formula, measured, method, remark, result
"Ge–Si heterointerface, strained to Si₀.₆₅₆₂₅Ge₀.₃₄₃₇₅ (110)", "the interface of Si with Ge: conduction band offset = 0.26 eV (in size, capacitance-voltage), valence band offset = 0.4 eV (in size, polycrystalline Ge film on n-type and p-type Si)", HSE06 + spin-orbit coupling, -, electron barrier from the first layer into the second -0.360 eV; hole barrier from the first layer into the second 0.905 eV; calculated first layer's gap 0.477 eV; calculated second layer's gap 1.023 eV
"Ba₀.₅Sr₀.₅TiO₃–KTa₀.₂₅Sb₀.₇₅O₃ heterointerface, strained to Ba₀.₅Sr₀.₅TiO₃ (001)", -, a dielectric-dependent hybrid + spin-orbit coupling, this method failed a lab check: barrier for electrons, electron barrier from the first layer into the second -0.797 eV
"Sr₀.₅Pb₀.₅HfO₃–LaScO₃ heterointerface, strained to LaScO₃ (001)", -, a dielectric-dependent hybrid + spin-orbit coupling, this method failed a lab check: barrier for electrons, electron barrier from the first layer into the second 1.188 eV
"GaAs–Al₀.₁₂₅Ga₀.₈₇₅As₀.₈₁₂₅P₀.₁₈₇₅ heterointerface, strained to GaAs (001)", -, HSE06 + spin-orbit coupling, -, electron barrier from the first layer into the second 0.161 eV; hole barrier from the first layer into the second 0.131 eV; calculated first layer's gap 1.304 eV; calculated second layer's gap 1.596 eV